DFT results

HfTiN₂ (P4/mmm, No. 123) by DFT (r2SCAN) (remark: without LO-TO splitting) → ω_max(Γ) 565 1/cm
Nb₃CrN₄ (Imm2, No. 44), biaxially strained by -1% in the (010) plane by DFT (r2SCAN) → Fermi-level density of states 0.338 states/eV per atom, energy relative to the unstrained structure 4.686 meV atom⁻¹, avg. in-plane stress (+ = tension) -7.483 GPa
GaB₂As₃ (Imm2, No. 44), biaxially strained by +1% in the (001) plane by DFT (PBE) → V/N 17.0 Å^3/atom
CsCdF2I (Pmmm), +0.5% biaxial strain in the (001) plane by PBE+D3(BJ) → direction-averaged hole mass m_h (harmonic mean) 0.699 m0, energy relative to the unstrained structure 0.263 meV atom⁻¹, avg. in-plane stress (+ = tension) 0.314 GPa
TiV₂WN₄ (Pmm2, No. 25), biaxially strained by -0.8% in the (001) plane by GFN1-xTB (tight binding) → V/N 8.0 Å^3/atom
CoNiSnSi (P4mm) by DFT (PBE) → V/N 14.4 Å^3/atom
TaVC2 (R-3m) by WC → theoretical band gap 0.00 eV
ZrW₂MoN₄ (P3m1, No. 156), uniaxial strain ∥ [112̄0]: +3%, transverse dimensions constant by DFT (r2SCAN) → mean NN distance 2.195 Å, shortest bond length from W to its first coordination sphere 2.175 Å, longest center-to-vertex distance in the W coordination polyhedron 2.229 Å
AlSb (F-43m) by r²SCAN+rVV10 → bulk modulus 57 GPa [measured: bulk modulus = 59.3 GPa (single crystal, 300 K)]
TaAs₂ (C2/m, No. 12) by MACE-MPA-0 (machine-learned potential) → V/N 18.2 Å^3/atom
Ga₃B₃N₅As (Cm, No. 8) by HSE06@PBE → theoretical minimum vertical band gap 1.527 eV
HfTiS4 (P-3m1), -1% biaxial strain in the (0001) plane by r²SCAN+D3(BJ) (remark: without LO-TO splitting) → ω_max(Γ) 378 1/cm